Computed values

Formula, Space group, Case, Method, Remark, Result
BiSSb3Te5, Pm, -, vdW-DF-cx, -, computed band gap 0.2 eV
SrPtGe3, I4mm, +2.4% uniaxial strain along [001], PET-MAD-S 1.6 (machine-learned potential), -, "energy relative to the unstrained cell 3.515 meV/atom; uniaxial stress, positive in tension 2.269 GPa"
ordered Ta0.375Nb0.625, P4/mmm, -, DFT (PBEsol), without LO-TO splitting, top optical phonon 211 cm-1
NbV4, R-3m, -, DFT (PBEsol), -, lowest optical phonon at the zone centre (negative if imaginary) 172.5 cm⁻¹
Br3Cs2Rb, P-3m1, -, mBEEF, -, volume 47 Å³/atom
Co6N, P-31m, -, MACE-MPA-0 (machine-learned potential), -, elastic constant C44 80.69 GPa; Poisson's ratio (Hill average) 0.290; longitudinal speed of sound in a polycrystal 5.882 km/s; transverse speed of sound in a polycrystal 3.197 km/s; elastic Debye temperature 491.4 K
ReIn, P6/mmm, on the lattice of MnIn, AM05, -, computed band gap 0.0 eV
Cd2InKSe4, I-42m, -, hybrid DFT (HSE06), doubtful: it relaxed to a cell whose proportions differ from the given one's by over 8%, volume 32 Å³/atom